DFT results

N at the Σ5(001) twist GB in fcc Cu, interstitial solute, N/A = 3.13 nm⁻² / r2SCAN / d_min(N-Cu): 1.97 Å / Bader charge on the nitrogen solute: -1.22 e / Δδ_n (normal expansion, relative to clean GB): 0.13 Å